Simulation summary

Calculations on 1T-NbTe2 in P-3m1 with rev-vdW-DF2 yield a lowest optical phonon at the zone centre (negative if imaginary) of 106.0 cm⁻¹.
Calculations on YPb2TaO6 in P4/mmm with PBE yield a lowest optical phonon at the zone centre (negative if imaginary) of -247.8 cm⁻¹.
With PBEsol, we obtain for InGaO3 in R3c a lowest optical phonon at the zone centre (negative if imaginary) of 133.7 cm⁻¹, a mean electronic relative permittivity of 4.783 and a long-wavelength refractive index (mean over directions) of 2.187.
Calculations on Mg2AgCd in Fm-3m (at 4 GPa) with WC yield a lowest optical phonon at the zone centre (negative if imaginary) of 98.66 cm⁻¹.
Calculations on Co2NiCu in R3m with MACE-MPA-0 (machine-learned potential) yield a lowest optical phonon at the zone centre (negative if imaginary) of 93.15 cm⁻¹.
With SevenNet-l3i5 (machine-learned potential), we obtain for ordered Hg0.5Zn0.5Se in P3m1 a lowest optical phonon at the zone centre (negative if imaginary) of 12.79 cm⁻¹.
Calculations on ordered RuGe0.25Si0.75 in R3 (-2% biaxial strain in the (0001) plane) with PBEsol yield a lowest optical phonon at the zone centre (negative if imaginary) of 153.5 cm⁻¹.
With MACE-MPA-0 (machine-learned potential), we obtain for ordered Ga0.5Al1.5O3 in R3 (+1.5% biaxial strain in the (0001) plane) a lowest optical phonon at the zone centre (negative if imaginary) of 203.3 cm⁻¹.
With PBE, we obtain for AgCo2 in P-3m1 a lowest optical phonon at the zone centre (negative if imaginary) of 66.10 cm⁻¹.
Calculations on IrRu7Ge2Si6 in Pm with PET-OMat-S (machine-learned potential) yield a lowest optical phonon at the zone centre (negative if imaginary) of 72.57 cm⁻¹.
With Tersoff (force field), we obtain for ordered Si0.5Ge0.5 in P-6m2 (-1.5% biaxial strain in the (10-10) plane, other dimensions held) a lowest optical phonon at the zone centre (negative if imaginary) of 123.5 cm⁻¹.
With MACE-MPA-0 (machine-learned potential), we obtain for Li2NbBiO6 in R3 a lowest optical phonon at the zone centre (negative if imaginary) of 101.5 cm⁻¹.
With PBE, we obtain for CdHgSeTe in R3m (+3% biaxial strain in the (0001) plane, other dimensions held) a lowest optical phonon at the zone centre (negative if imaginary) of 26.13 cm⁻¹.
Calculations on TiMoN2 in P-3m1 with PBE yield a lowest optical phonon at the zone centre (negative if imaginary) of 221.3 cm⁻¹.
With PBE+D3(BJ), we obtain for SnPbO2 in P4mm (-4.5% biaxial strain in the (001) plane) a lowest optical phonon at the zone centre (negative if imaginary) of 101.4 cm⁻¹.
Calculations on a two-dimensional structure of SnSe2 with SevenNet-l3i5 (machine-learned potential) yield a lowest optical phonon at the zone centre (negative if imaginary) of 96.05 cm⁻¹.